Calculated properties

## amorphous HfO2 with 6.7 OH/nm², reaction MoOCl4 → MoOCl4* (in which the surface's O-H bond parts), 1.19 nm² supercell, gas pressure 10 Pa
transition-state theory on rev-vdW-DF2//r2SCAN+rVV10 results
remark: this method missed its lab check on sticking probabilities; a structure isn't fully relaxed; includes a rearrangement of the surface; its electronic state is in doubt; one patch of a glass that a learned potential made; other bonds change too; with estimated vibrations
base-10 logarithm of the unimolecular rate constant from the adsorbed state in s⁻¹ at 250 °C: -3.3